1. delta-AuSn (P6_3/mmc), (10-10)-oriented surface, film 11.3 angstroms in thickness: PET-OMat-S (machine-learned potential) surface energy 0.54 J/m2
2. beta-H2CdO2, freestanding sheet, 2 monolayers: HSE06@PBE electron affinity 2.08 eV